DFT results

Task: estimate the DFT (r2SCAN) result for TiAlO3 (R-3) (+1% biaxial strain in the (0001) plane).
Answer: a 4.944 Å, lattice parameter c 13.66 Å, ρ_calc 4.233 g cm⁻³, average nearest-neighbor distance ⟨d_NN⟩ 1.894 Å, shortest O nearest-neighbour distance 1.863 Å and d_max from O to its first coordination shell 2.108 Å

Q: What does PET-MAD-S 1.6 (machine-learned potential) give for LiHg2TlSe4 (I-42m)?
A: The E_form is -0.51 eV per atom.

Task: estimate the r2SCAN+D3(BJ) result for 1T-HfS2 (P-3m1) (+1.5% uniaxial strain along [11-20]).
Answer: mean ε_trans -0.275 %

Q: What does hybrid DFT (HSE06) give for Pt2AgAu (P2/m) (-1% isotropic strain within the (001) plane)?
A: The V/N is 15.9 Å3/atom.

Q: What does DFT (LDA) give for ordered Na0.5Li0.5NbO2 (P-3m1) (1/1 SL) (remark: doubtful: it includes the strain energy of another functional's geometry)?
A: The E_form is -2.68 eV per atom.

Task: estimate the r2SCAN+rVV10 result for Ni3AuIn4 (Im-3m).
Answer: E_form -0.06 eV per atom

Q: What does DFT-PBEsol give for ReNb2S2Se4 (P3m1)?
A: The theoretical VBM–CBM gap is 0.00 eV.

Q: What does hybrid DFT (HSE06) give for HgBeZn2S2Se2 (P2) (sheared by +1.5% between the [001] and [010] axes)?
A: The theoretical VBM–CBM gap is 2.08 eV.

Q: What does DFT-PBEsol give for Hf2Nb3V3S12 (P1)?
A: The theoretical VBM–CBM gap is 0.37 eV.

Task: estimate the DFT-PBEsol result for SrLaAg2Sb2 (P-3m1).
Answer: resistivity ρ at 300 K 61.1 μΩ·cm

Q: What does HISS+SOC give for BaSr2Ca3Mg6 (C2/m)?
A: The theoretical VBM–CBM gap is 0.00 eV.

Task: estimate the PBEsol+D3(BJ) result for Na2GaF5 (P4/mmm) (remark: doubtful).
Answer: hole effective mass (harmonic mean over directions) 2.794 m₀